First-principles data

CuPd4Ta [C2/m] by r²SCAN → nearest neighbours (Ta–Pd) 2.65 Å, nearest neighbours (Pd–Cu) 2.66 Å
C20H24N2O14Rb2 [P-1] by r2SCAN+rVV10 → elastic constant (C45) 3.0 GPa, elastic constant (C46) 0.7 GPa, elastic constant (C56) -1.7 GPa